Crystal; Case; Theory; Remark; Infrared intensity (per cell, field normal to the surface) [km/mol]
hydroxylated (101) face of α-cristobalite SiO₂ with 4.9 OH nm⁻² present as single silanols; band of the antisymmetric C-H stretch of CH3 bonded to C (one mode per cell) at the reacting site after the step Hf-O-H* + ZnEt2 → Hf-O-ZnEt* + C2H6 (earlier: HfCl4 binds at O-H and loses Cl as HCl, then H2O replaces the grafted group's Cl with OH, releasing HCl (three times)), 1.6 nm² cell; rev-vdW-DF2; "not checked against measurements; the product may have lower forms"; 12